LDA gives orthorhombic ordered Zr0.5Ti0.5Si (Pmn2_1, orthorhombic) a density of states within about 0.2 eV of the Fermi energy of 0.300 states/eV per atom. LDA (VWN) predicts that a (100)-oriented film of BiIn (with a thickness of about 10 Å) has a density of states within about 0.2 eV of the Fermi energy of 0.410 states/eV per atom.